First-principles data

With DFT (PBEsol), we obtain for molybdenum substituting for manganese (next to 4 Co and 4 Mn) in inverse Heusler Mn2CoGe (space group F-43m, cubic) (substituted fraction x = 1/16) (remark: doubtful) a DOS within ~0.4 eV of EF of 0.728 states/eV per atom, an electron spin polarization in an energy window around EF of 57.18 %, a total spin moment per cell of 23 Bohr magnetons and a largest atomic spin magnetic moment of 2.658 Bohr magnetons.